Calculated properties

HSE06 gives Si at the C position in NbCrGaC (niobium chromium gallium carbide) in #186 (1 of 8 replaced) a density of electronic states g(E) within roughly 0.4 eV on either side of the Fermi level of 0.360 states/eV per atom.

PBEsol gives P substituting for O (5-fold site) in perovskite YTiO3 in Pnma (1 in 24) (remark: doubtful: the moment doesn't fit the electron count, so bands are partly filled on this k-mesh) a density of electronic states g(E) within roughly 0.4 eV on either side of the Fermi level of 0.429 states/eV per atom, a near-E_F spin polarization of 51.88 %, a total magnetic moment per cell of 6.71 μB and a largest local magnetic moment (spin contribution) of 0.661 μB.